Calculated properties

Crystal & Case & Theory & Remark & Result \\
\hline
splitting of the silicon–chlorine bond of SiH(SiH$_{3}$)$_{2}$–Cl (a cluster mimicking silicon etched with a halogen) by solvent water with assistance from HF & 1 M etchant, 3 more waters treated explicitly, associative channel & PBE0-D3(BJ)/SMD//B3LYP-D4 & this method missed its lab check; rough, as its top isn't a saddle & largest free energy barrier at 25 °C measured from the reactants or any preceding minimum 38.9 kJ/mol; log10 of the per-bond transition state theory rate in s⁻¹ at 25 °C in 1 M etchant 6.0 \\
adsorbate-free β-Si$_{3}$N$_{4}$(0001) & surface Si atom (bonded to 3 N, and to P of the adsorbate; 0.3 Å below the adsorbate-free surface's top heavy atom) beside intact adsorbed PH3, at a coverage of 0.67/nm² & PBEsol ΔSCF on r2SCAN+rVV10 geometries & its lab check passed, but had no case like this; the surface is metastable, as it has a lower form; at best metastable, as a reacted form is lower & silicon 2p3/2 ionisation energy referred to the adsorbate-free surface's vacuum level after calibration against a single measured line 106.69 eV; Si 2p3/2 binding energy shift relative to the substrate peak -0.04 eV \\
isolated system of one neutral technetium atom and one neutral lutetium atom & lowest electronic state found, relative to the separated-atom limit & scalar-relativistic r2SCAN & not checked against measurements & interatomic potential at 0.8 Å 587.6 eV; interatomic potential at 0.9 Å 344.4 eV; interatomic potential at 1 Å 203.5 eV \\
gaseous RuCp & name: (cyclopentadienyl)ruthenium & ωB97M-V//ωB97X-D3(BJ) & a ground state's spin is unsure & ΔE for anion relaxation from the neutral equilibrium structure -0.15 eV \\